First-principles data

Compound  Space group  Theory  Result
monoclinic Sr₂Ni₂Ir  C2/c  DFT-r2SCAN  unscreened plasma frequency 2.67 eV; root-mean-square Fermi velocity 3.40 ×10⁵ m/s; ρ_0 × λ 25.1 ×10⁻¹⁶ Ω m²; minimum plasma energy ħω_p 2.22 eV; max. plasma freq. 3.23 eV; resistivity–mean free path product along the best axis 18.8 ×10⁻¹⁶ Ω m²
trigonal AgFe₂I₆Cl₂  P-3  r2SCAN+U+rVV10  number of electrons in occupied 4d states per Ag atom 9.8; barycentre of the filled part of the Ag 4d band referenced to the Fermi energy -3.60 eV; number of electrons in occupied 3d states per Fe atom 6.0; barycentre of the filled part of the Fe 3d band referenced to the Fermi energy -5.79 eV; number of electrons in occupied 5p states per I atom 5.3; barycentre of the filled part of the I 5p band referenced to the Fermi energy -1.83 eV